First-principles data

[GGA-PBEsol] Zr3Ni in P4/mmm: cell volume per atom = 18.9 Å^3/atom
[LDA] GaNi2Ca in No. 166: near-Fermi-level density of states (DOS, window half-width ≈ 0.2 eV) = 0.627 states/eV per atom, ⟨vF⟩ = 4.479 10⁵ m/s